Crystal  Space group  Case  Theory  Result
A-lanthanum sesquioxide  -  Al(La)-N(O) complex, charge +2, at a 4-fold site of O, C1 symmetry, atom: the defect's N, with 1 O, 1 Al and 2 La as neighbours  DFT (r2SCAN)  highest local vibrational mode (LVM) frequency with only this atom allowed to move 779 1/cm; middle principal Einstein frequency of the atom with the rest of the lattice held fixed 516 1/cm; ν̃_E (softest axis, all other atoms fixed) 251 1/cm
4H-SiC  P63mc  Si on C's site next to Ti on Si's site, 4H polytype, charge +1, C3v symmetry, atom: the defect's Si, with 3 Si and 1 Ti as neighbours  RPBE at r2SCAN's lattice  highest local vibrational mode (LVM) frequency with only this atom allowed to move 446 1/cm
cubic yttrium sesquioxide  Ia3̄, cubic  N(O)-Si(Y) complex, charge +2, C1 symmetry, atom: the defect's N, with 1 O, 1 Si and 2 Y as neighbours  DFT (r2SCAN)  highest local vibrational mode (LVM) frequency with only this atom allowed to move 755 1/cm; middle principal Einstein frequency of the atom with the rest of the lattice held fixed 484 1/cm; ν̃_E (softest axis, all other atoms fixed) 305 1/cm
orthorhombic hafnium(IV) oxide  Pca2₁, orthorhombic  C(O)-Y(Hf) complex, charge +1, at a 3-fold site of O, C1 symmetry, atom: the defect's C, with 2 O and 2 Hf as neighbours  DFT (r2SCAN)  highest local vibrational mode (LVM) frequency with only this atom allowed to move 883 1/cm; middle principal Einstein frequency of the atom with the rest of the lattice held fixed 573 1/cm; ν̃_E (softest axis, all other atoms fixed) 514 1/cm